Computed values

[HSE06] interstitial Si near the interface of Si4O5N2 on Si(001), 4.4 Å into the amorphous Si4O5N2 from interface 1, bonded to 1 N + 1 O at charge +2, bonded to 1 H + 1 N + 1 O + 1 Si at charge 0 (remark: one site in one model; shallow levels aren't counted; the defect moves or rebonds away from this site): stable charge state throughout the Si band gap = 0.00 e
[HISS] SiO2 on Si(001) (model 3), Si dangling bond (backed by three Si, a centre of the Pb family) with Sb in place of the Si near the interface, 0.9 Å into the Si from interface 1 (remark: one site in one model; shallow levels aren't counted): stable charge state throughout the Si band gap = 0.00 e
[r2SCAN] interstitial H near the interface of Al2O3 on Si(001), 6.3 Å into the amorphous Al2O3 from interface 1, the upper (001) face of Si against Al2O3, bonded to 1 O at charge +1, bonded to 2 Al at charge -1 (remark: one site in one model; shallow levels aren't counted; includes a wider rearrangement of the stack): stable charge state throughout the Si band gap = 1 e
[HSE06] S at an O vacancy near the interface of a HfO2/SiO2 stack on Si(001), a-SiO2, 0.1 Å from interface 1 = upper Si(001) surface in contact with SiO2 (remark: one site in one model; shallow levels aren't counted; includes a wider rearrangement of the stack): stable charge state throughout the Si band gap = 0.00 e